crystal, symmetry, functional, result, expt.
NaMn4O8, "P42/m, No. 84", r2SCAN+U, ρ 4.41 g/cm^3; formation energy ΔE_cp relative to the most competing phases 7 meV atom⁻¹, -
K2MgGeS4, "I-4, No. 82", DFT-HSE06, computed energy gap 4.15 eV, -
LiCo2(PO4)2, "C2, No. 5", r2SCAN+U, magnetic moment 0.00 Bohr magnetons per atom, -
Ag4SrCu2O8, "I4/mmm, No. 139", DFT-r2SCAN, volume 15.5 Å^3/atom, -
Na3ZnMnO5, "P1, No. 1", DFT-PBEsol, magnetic moment 0.00 Bohr magnetons per atom, -
Sr2MnTcO6, "I4/m, No. 87", DFT-r2SCAN, ρ 6.06 g/cm^3; formation energy ΔE_cp relative to the most competing phases 22 meV atom⁻¹; E_coh 5.52 eV atom⁻¹; electronic density of states at the Fermi level N(E_F) 0.14 per eV per atom, -
Ba2ThO4, Pbam, DFT-HSE06, computed direct band gap 4.70 eV, -
Fe4N3, "Pm-3m, No. 221", DFT-r2SCAN, volume 9.6 Å^3/atom, -
SnICl, "Pnma, No. 62", DFT-HSE06, computed direct band gap 3.15 eV, -
α-PbF2, Pnma, DD-r2SCANH with spin-orbit coupling, computed energy gap 6.55 eV, "PbF2 (cubic, Fm-3m): band gap 5.0 eV"
KCoN, "Pnma, No. 62", DFT-r2SCAN, maximum local moment m_max 1.98 μB; J_s 0.00 T; energy by which FM order is favored over the best competing order -19 meV per magnetic atom, -
Th2RuSi3, "Fmmm, No. 69", DFT-PBE, formation energy from the elements -0.82 eV atom⁻¹, -
Al5CrO6(OH)6, "Pm, No. 6", r2SCAN+U, bulk modulus B 174 GPa, -
Tl2HgTiSe4, "I-42m, No. 121", r2SCAN with spin-orbit coupling, valley splitting Δ_v of the valence band edge at the r²SCAN level 0.000 meV, -
MgHf2O5, "Cmcm, No. 63", DFT-PBE, computed direct band gap 4.81 eV, -
Cs2ZnMn2S4, P42/nnm, r2SCAN+rVV10, ρ 4.09 g/cm^3; formation energy ΔE_cp relative to the most competing phases 36 meV atom⁻¹; E_coh 3.75 eV atom⁻¹, -